Simulation summary

a collision-limit estimate on ωB97M(2)//PBE0-D3(BJ) gives the gas-phase reaction W(CO)5(PMe3) → W(CO)5 + PMe3 (remark: not checked against measurements) a log₁₀ of the upper-bound high-pressure-limit rate coefficient in s⁻¹ at 200 °C of -7.3, a log₁₀ of the upper-bound high-pressure-limit rate coefficient in s⁻¹ at 300 °C of -2.8 and a log₁₀ of the upper-bound high-pressure-limit rate coefficient in s⁻¹ at 400 °C of 0.3.
r²SCAN predicts that the (O_i + O_i) complex in C-type yttrium oxide (charge -2) (remark: such values missed their lab check, which had only other elements) has an Y 3d binding energy shift relative to defect-free bulk in the initial-state approximation (single atom 4.3 Å from the defect centre) of -0.70 eV.